[r2SCAN+rVV10] tetragonal KRb4AuO2Te (#123): calculated energy band gap = 1.25 eV
[HISS] Rb2K2BeAs2, (11-20) film, thickness t ≈ 8 Å (ordered-cell indices), Mg substitution at the outermost Be sites: electron affinity χ = 2.33 eV
[r2SCAN] tetragonal LiAgGa2S4 (#82), neutral vacancy on the gallium sublattice (VGa) (site 2 of 2), periodic cell with 32 atoms: mean outward displacement of first-shell atoms from the defect site = 0.058 Å, max. displacement of host atoms = 0.147 Å
[PBEsol] trigonal ThIrAl (#157), iron substituting for iridium (FeIr) (next to 3 Al and 6 Th), on 1 of 9 sublattice sites: substitutional energy = 1.84 eV
[r2SCAN+rVV10] monoclinic MnC6N6H8O2 (#12), neutral vacancy on the hydrogen sublattice (VH) (site 2 of 3), periodic cell with 46 atoms: calculated widest DOS gap near the Fermi level E_F = 0.876 eV, calculated energy gap between occupied and unoccupied states = 0.876 eV
[r2SCAN] CePdAl3 (I4mm): mean atomic volume = 19.5 Å^3/atom
[r2SCAN] monoclinic In3SbS6 (#11): lattice constant a = 10.78 Å, unit cell dimension b = 3.879 Å, cell length c = 12.63 Å, density = 4.558 g cm⁻³, average nearest-neighbor distance = 2.508 Å, angle between the a and c axes of the conventional cell = 114.8 degrees
[r2SCAN] monoclinic In3Ga2AlN6 (#3), neutral vacancy on the nitrogen sublattice (VN) (next to 2 Ga and 2 In), periodic cell with 24 atoms: mean outward displacement of first-shell atoms from the defect site = -0.041 Å, max. displacement of host atoms = 0.209 Å
[r2SCAN] tetragonal Fe6PdPt (#123): mean atomic volume = 13.1 Å^3/atom
[PET-OMat-S (machine-learned potential)] tetragonal Ta3VW2 (#123): elastic tensor component C44 = 40.73 GPa, Poisson's ratio from the Hill-averaged bulk and shear moduli = 0.392, longitudinal wave speed c_L in a polycrystal = 4.186 km/s, isotropic aggregate V_S = 1.768 km/s, Debye temperature derived from elastic moduli = 232.7 K
[PET-OMat-S (machine-learned potential)] monoclinic ordered Sn0.3125Ge0.3125Si0.375 (#8): K_0 = 54 GPa
[rev-vdW-DF2] rhombohedral Mg4Pd5Bi4 (#160), indium substituting for magnesium (InMg) (13-fold site), In doping level: 25%: near-Fermi-level density of states (DOS, window half-width ≈ 0.4 eV) = 0.338 states/eV per atom